First-principles data

crystal	symmetry	case	theory	remark	result
hydroxylated m-ZrO₂(1̄11) with 4.5 bridging OH/nm²	-	reaction O-H* + Hf(NMe2)4 → O-Hf(NMe2)3* + HNMe2 (Hf(NMe2)4 = tetrakis(dimethylamido)hafnium) at a full inhibitor layer of aniline (bound by aniline + OH* → C6H6N* + H2O; 2.3 per nm²), 1.33 nm² cell	optB88-vdW//r²SCAN+rVV10	not checked against measurements; the top may be a constrained point on the way into the layer	apparent activation energy relative to the separated reactants -0.92 eV; ΔETS, inhibited minus uninhibited surface, each at its best site 1.30 eV
N_O with an additional F near the a-SiO₂/a-InGaZnO₄ interface, model 2	-	1.5 Å into the amorphous InGaZnO4 from interface 1	HSE06	one site in one model; this method missed its lab check	Fermi-contact term A_iso for N-14, atom of highest spin density, q = +3 39.8 MHz
gas-phase reaction SnH3Et → SnH3 + Et	-	-	a collision-limit estimate on ωB97M(2)//PBE0-D3(BJ)	not checked against measurements	upper-limit estimate of log10(k∞ / s⁻¹) at T = 200 °C -11.5; upper-limit estimate of log10(k∞ / s⁻¹) at T = 300 °C -6.2; upper-limit estimate of log10(k∞ / s⁻¹) at T = 400 °C -2.5
diamond-cubic Ge	-	divacancy (V2) (V_Ge–V_Ge), at the measured lattice, charge -3, spin 1/2, about C1 symmetry, nucleus: Ge with 4 Ge at 2.46 to 2.52 Å, 5.63 Å from the atom with the most spin	r²SCAN on HSE06 geometries	probably depends on the cell's size; sensitive to the k-mesh; rough, as it's sensitive to the k-mesh; the isotropic part lacks core polarization	a_iso(⁷³Ge) -21.4 MHz; ⁷³Ge dipolar hyperfine constant T (A∥ = a_iso + 2T) -1.64 MHz
SiF-covered Si-terminated CoSi₂(111)	-	1.12 nm² cell	rev-vdW-DF2	-	φ (coverage 11.7 nm⁻²) 6.40 eV; Bader net charge per adsorbed species (mean) at 11.7/nm² 0.06 e
isolated Cl⁰–Te⁰ atom pair	-	lowest electronic state found, classical scattering by the repulsive part of the potential, Te striking Cl at rest, by laboratory energy	scalar-relativistic r²SCAN	not checked against measurements	−(1/N)(dE/dx)_n at E = 460 eV 720 eV Å²; −(1/N)(dE/dx)_n at E = 1380 eV 1280 eV Å²; −(1/N)(dE/dx)_n at E = 4599 eV 2170 eV Å²; −(1/N)(dE/dx)_n at E = 13798 eV 3130 eV Å²
ZnTe	No. 216	90° Shockley partials, Burgers vector 1/6⟨112⟩, line along ⟨110⟩, glide plane (111), lowest core structure found, dipole array with cores 20 Å apart	r²SCAN	not checked against measurements; the cell has little or no gap, so it may not be converged	average dislocation core energy of the Te-core and Zn-core dislocations, core cutoff radius b 0.194 eV/Å; total energy per unit length of dislocation line, E_core + Eel + ESF, Te/Zn core average 0.433 eV/Å
gas-phase transition state leading from CH₃CH₂SH + Si(OCH₃)(OSiH₃)₃ to CH₃OH + Si(OSiH₃)₃(SCH₂CH₃)	-	singlet path; second reactant: a molecular model of a methoxy group; surface modeled: silica	ωB97X-D3(BJ)	-	magnitude of the imaginary vibrational frequency 744 1/cm; overall charge on the first reactant's atoms by Hirshfeld (stockholder) partitioning 0.05 e
CHNH₂* → CHNH* + H* on Hf/N-terminated HfN(100)	-	-	harmonic transition-state theory on optB88-vdW//rev-vdW-DF2	the same calculation in rev-vdW-DF2 missed its lab check on barriers	log10 of the forward rate constant in s⁻¹ at 200 °C 9.4; log10 of the forward rate constant in s⁻¹ at 300 °C 10.0; log10 of the forward rate constant in s⁻¹ at 400 °C 10.5
a-InGaZnO (In:Ga:Zn = 3:1:2)	-	O atom (bonded to 3 In and 2 Zn at 2.01 to 2.53 Å), defect-free, quenched sample 6	r²SCAN	such values missed their lab check; a learned potential made the glass; the sign means little, as η is near 1	C_Q (e²qQ/h) of ¹⁷O -2.39 MHz; electric-field-gradient (EFG) asymmetry η 0.96
elementary step *AlI → *Al + *I on Cu(111)	-	-	optB88-vdW//rev-vdW-DF2	this method puts whole depositions too far uphill	energy change of the surface reaction, each species adsorbed on its own 0.26 eV
CuAuSn	No. 139	-	RPBE + Boltzmann transport	the same calculation in r2SCAN missed its lab check	a-axis phonon-limited resistivity at 295 K 12.2 micro-ohm cm; ρc(295 K), phonon-limited 17.2 micro-ohm cm; average electrical resistivity over crystal directions at 295 K, phonon scattering only 13.5 micro-ohm cm
hydroxylated (111) surface of bixbyite-type In₂O₃, bearing 3.4 bridging OH groups per square nanometre	-	reaction O-H* + Si2Cl6 → O-Si(SiCl3)Cl2* + HCl (first ligand exchange; SiCl3 = trichlorosilyl), 1.78 nm² cell	r²SCAN+rVV10	not checked against measurements	adsorption energy before reaction (negative if bound) -1.60 eV; energy of the separated products relative to the separated reactants, at the best site found -1.22 eV
cubic Sc2O3	Ia-3	interstitial Al	HSE06	a lower state may be missing; the host's gap may be too narrow; this method missed its lab check	(3+/+) thermodynamic transition level above the valence band edge 4.69 eV; (3+/+) thermodynamic transition level below the conduction band edge 1.03 eV; (+/0) thermodynamic transition level above the valence band edge 4.71 eV; (+/0) thermodynamic transition level below the conduction band edge 1.01 eV
zinc-blende AlAs	No. 216	iron in an interstitial position (Feᵢ), neutral, 2 unpaired electrons, 1e20 defects/cm³, 300 K, relaxation-time approximation	r²SCAN + T-matrix and Boltzmann transport	this method missed its lab check; leaves out scattering by the defect's spin or reorientation	ν at 50% cumulative κL 1.9 THz; Λph at 50% cumulative κph 250 nm
gas-phase dissociative ionization e⁻ + ZrCl4(SMe2) → ZrCl3(SMe2)⁺ + Cl + 2 e⁻	-	-	B2GP-PLYP-D3(BJ)//ωB97X-D3(BJ)	not checked against measurements	0 K thermochemical threshold energy 10.83 eV
zinc-blende InAs	-	zirconium substituting for indium (Zr_In)	r²SCAN+rVV10	-	net atomic charge of Zr from Bader analysis, defect charge state +1 1.80 e
surface of dried amorphous SiO₂, with exposed Si atoms under strain and 1.4 free OH per square nanometre	-	surface Si atom (bonded to 4 O, and to S of the adsorbate; 1.5 Å below the adsorbate-free surface's top heavy atom) beside intact adsorbed H2S, coverage 0.69 per nm²	r²SCAN+rVV10	one small patch, and a learned potential made the glass; the surface is metastable, as it has a lower form	min. Si-O bond distance 1.68 Å; length of the longest silicon–oxygen bond 1.73 Å; Si–S(ads) bond length 2.41 Å
InF₃(011̄2)	-	reaction In* + F* + SiCl4(g) → InCl* + SiFCl3(g) at a top In atom (originally bonded to 6 F), 1.17 nm² cell	HSE06-D3(BJ)//r²SCAN+rVV10	not checked against measurements	reaction energy of the ligand's uptake -0.88 eV
polar Pca2₁ Hf₀.₅Zr₀.₅O₂ containing Mg on 3.12% of cation sites together with compensating O-site vacancies on 1.56% of O sites	-	(111) film at -2% biaxial strain, one quasi-random Zr16Hf15MgO63 cell, uniform polarization reversal with the polar and spacer layers swapping roles	r²SCAN+rVV10	-	V‡ per cation site 33.29 Å3; computed bandgap energy (at the transition state) 4.30 eV
free-standing (1̄11) slab of monoclinic (P21/c) HfO₂ with 6 cation layers	-	bare, doped with 2 La for Hf and 1 O vacancy per 44 Å² cell, dopants in the outermost cation layer	r²SCAN on r²SCAN+rVV10 geometries	the same calculation in r2SCAN+rVV10 missed its lab check	E_seg(La) relative to mid-slab sites (negative if the segregated site is preferred) -1.640 eV per La
SrF₂(111)	-	reaction Sr* + F* + Si(CH3)3(OCH3)(g) → Sr(OCH3)* + SiF(CH3)3(g) at a top Sr atom (originally bonded to 7 F), 1.29 nm² cell	HSE06-D3(BJ)//r²SCAN+rVV10	not checked against measurements	reaction energy of the ligand's uptake 0.28 eV
(011)-twinned MnP-type NiSi with Ni replaced by S at the twin boundary	-	1.51 solute atoms per nm²	LAK + Landauer transport	the same calculation in r2SCAN missed its lab check on pure metals' clean boundaries; may not be converged	ΔRA relative to the clean boundary 0.35 fΩ m²; area-specific resistance 2.23 fΩ m²; mean probability of electron backscattering at the interface 55.5 %; area-normalized Landauer conductance 0.2485 ×10¹⁵ S/m²
acetylacetone (enol) adsorbed on bare β-Si3N4(0001)	-	coverage 0.67 per nm², intact	CCSD(T)-corrected RPA+rSE//r²SCAN+rVV10	not checked against measurements; the surface is metastable, as it has a lower form; at best metastable, as a reacted form is lower in r2SCAN+rVV10	binding energy to the surface (negative if bound) -3.98 eV
Mo	No. 229	unsupported (110) film with a thickness of 1.78 nm, made, 8 atomic layers, with 7.1 N atoms/nm² adsorbed in an ordered layer on the top face	PBEsol on rescaled r²SCAN geometries	not checked against measurements	[E(slab + n N) − E(slab) − (n/2) E(N₂)]/n without ZPE -1.72 eV
gaseous SnF4(AsH3)	-	name: (arsine)tetrafluorotin	ωB97X-D3(BJ)	-	shortest centre–ligand Sn–F bond distance 1.893 Å; longest Sn(center)–F(ligand) distance 1.910 Å; R_Sn–As 2.733 Å; smallest angle between Sn–As and Sn–F bonds at the same Sn atom 81 degrees; largest angle subtended at Sn by As and F 179 degrees; smallest F–Sn–F valence angle 99 degrees
3C-SiC	No. 216	barium substituting for carbon (Ba_C)	HSE06	may be too deep; a less sure level	(2+/+) thermodynamic transition level above the valence band edge 1.65 eV; (2+/+) thermodynamic transition level below the conduction band edge 0.58 eV
the gas-phase protolysis Ni(CH2CHCH2)Cp + HI → NiCpI + CH3CHCH2	-	-	transition-state theory with Eckart tunneling on PBE0-D3(BJ)//ωB97X-D3(BJ)	the same calculation in ωB97M-V missed its lab check on rates; needs a change of spin, so may be far slower	decadic logarithm of the infinite-pressure rate coefficient in cm³ s⁻¹ molecule⁻¹ for the triplet route at 100 °C -19.8; decadic logarithm of the infinite-pressure rate coefficient in cm³ s⁻¹ molecule⁻¹ for the triplet route at 200 °C -18.0; decadic logarithm of the infinite-pressure rate coefficient in cm³ s⁻¹ molecule⁻¹ for the triplet route at 300 °C -16.8; decadic logarithm of the infinite-pressure rate coefficient in cm³ s⁻¹ molecule⁻¹ for the triplet route at 400 °C -15.9
HfZrO4	Pc	Ga on Hf's site, polar orthorhombic phase, Hf and Zr in alternate (001) planes, charge -2, spin 1/2, about C1 symmetry, nucleus: Hf with 7 O at 2.01 to 2.28 Å, 3.57 Å from the atom with the most spin	DD-PBE0 on HSE06 geometries	this charge is never the stable one	site spin magnetisation (Voronoi-cell integration) 0.011 electrons
hexagonal TaB₂	-	(11-20) top surface, current along [0001], single crystal with fully diffuse surfaces	r²SCAN + a Boltzmann size-effect model	not checked against measurements; its bulk resistivity comes from a calculation that missed its lab check	electrical resistivity at T = 295 K for a square cross-section interconnect line with 5 nm width 22.6 micro-ohm cm; electrical resistivity at T = 295 K for a square cross-section interconnect line with 10 nm width 16.6 micro-ohm cm; electrical resistivity at T = 295 K for a square cross-section interconnect line with 20 nm width 13.7 micro-ohm cm
the gas-phase dissociation Ni(acac) → Ni + acac	-	acac: acetylacetonato	B2GP-PLYP-D3(BJ)//ωB97X-D3(BJ)	not checked against measurements	0 K bond dissociation energy 4.17 eV
gas-phase reaction BiMe2(nPr) → BiMe2 + nPr	-	-	a collision-limit estimate on ωB97M(2)//PBE0-D3(BJ)	not checked against measurements	upper-limit estimate of log10(k∞ / s⁻¹) at T = 200 °C -3.7; upper-limit estimate of log10(k∞ / s⁻¹) at T = 300 °C 0.4; upper-limit estimate of log10(k∞ / s⁻¹) at T = 400 °C 3.2